First-principles data

MnZrAs2O8 [I-4m2]
functional: r2SCAN+U
hole mass (in the ab plane): 6.3 m_e
hole mass (along c): 15 m_e

Au2Cl3 [Fdd2]
functional: r2SCAN+rVV10
hole mass (along c): 2.5 m_e
hole mass (along a): 3.2 m_e
hole mass (along b): 8.7 m_e

Rb3Cu3P2 [R-3m]
functional: r2SCAN+rVV10
hole mass (in the ab plane): 1.8 m_e
hole mass (along c): 0.94 m_e

PaTmN2Se [I4mm]
functional: r2SCAN meta-GGA
hole mass (in the ab plane): 0.57 m_e
hole mass (along c): 1.1 m_e

gamma-indium(III) selenide [P6_1]
functional: r2SCAN+rVV10
hole mass (in the ab plane): 2.5 m_e
hole mass (along c): 1.6 m_e

K3TlSe2O6 [P-3]
functional: r2SCAN meta-GGA
hole mass (in the ab plane): 0.72 m_e
hole mass (along c): 2.2 m_e

Li12K2Te7 [P-3]
functional: r2SCAN meta-GGA
hole mass (in the ab plane): 25 m_e
hole mass (along c): 0.33 m_e

GaMnBiO5 [Pbam]
functional: r2SCAN+U
hole mass (along c): 1.6 m_e
hole mass (along a): 3.5 m_e
hole mass (along b): 6.2 m_e

Cs2SBr4 [I4/mmm]
functional: r2SCAN+rVV10
hole mass (in the ab plane): 10 m_e

gadolinium chromium borate [R32]
functional: r2SCAN+U
hole mass (in the ab plane): 3.6 m_e
hole mass (along c): 3.8 m_e

CsPdP2O7 [C2]
functional: r2SCAN meta-GGA
hole mass (along a): 10 m_e
hole mass (along b): 22 m_e

OsLaBa2O6 [C2/m]
functional: r2SCAN meta-GGA
hole mass (at 2° from the normal to the bc plane): 1.7 m_e
hole mass (at 2° from c): 3.5 m_e
hole mass (along b): 3.6 m_e

Pu2CoZnO8 [Cmmm]
functional: r2SCAN+U
hole mass (along c): 2.1 m_e
hole mass (along b): 4.0 m_e

KCdB3O6 [C2/c]
functional: r2SCAN meta-GGA
hole mass (at 28° from [101]): 1.4 m_e
hole mass (along b): 7.2 m_e
hole mass (at 3° from [10−1]): 10 m_e

ZnH2F14As2 [P-1]
functional: r2SCAN+rVV10
hole mass (at 17° from [1−1−1]): 4.9 m_e
hole mass (at 26° from [111]): 15 m_e
hole mass (at 9° from [01−1]): 34 m_e

iron(III) fluoride [P6/mmm]
functional: r2SCAN+U
hole mass (in the ab plane): 4.2 m_e
hole mass (along c): 6.5 m_e

Sr5P4 [Cmce]
functional: r2SCAN+rVV10
hole mass (along c): 0.48 m_e
hole mass (along b): 0.81 m_e
hole mass (along a): 16 m_e

ReCs2IBr5 [I4mm]
functional: r2SCAN+rVV10
hole mass (in the ab plane): 2.3 m_e
hole mass (along c): 6.8 m_e

CoLa2BaO5 [Immm]
functional: r2SCAN+U
hole mass (along a): 2.8 m_e
hole mass (along c): 7.2 m_e
hole mass (along b): 14 m_e

C18H13NO2 [P-1]
functional: r2SCAN+rVV10
hole mass (at 13° from a): 4.2 m_e
hole mass (at 15° from the normal to the ac plane): 5.0 m_e
hole mass (at 9° from c): 18 m_e

Rb3Pm2SmO6 [C2/m]
functional: r2SCAN meta-GGA
hole mass (at 4° from a): 2.2 m_e
hole mass (along b): 2.3 m_e
hole mass (at 4° from the normal to the ab plane): 4.3 m_e

GaCo2AgF8 [C2/m]
functional: r2SCAN+U
hole mass (along b): 1.7 m_e
hole mass (along c): 8.2 m_e

NH4B6PO10(OH)4·H2O [P-1]
functional: r2SCAN+rVV10
hole mass (at 2° from c): 18 m_e

Tl2LiNaI4 [P2/m]
functional: r2SCAN+rVV10
hole mass (normal to the ab plane): 0.31 m_e
hole mass (along b): 0.92 m_e
hole mass (along a): 0.93 m_e